Computed values

crystal, space group, system, method, remark, γ_surf [J/m^2]
tetragonal BeAg2SnSe4(100), "I-4, tetragonal", slab thickness = 14.7 Å, N12-SX, doubtful: it includes the strain energy of another functional's geometry, 0.7
orthorhombic Nb6Mo5Rh(001), "Immm, orthorhombic", slab thickness = 6.8 Å, PET-OMat-S (machine-learned potential), -, 2.7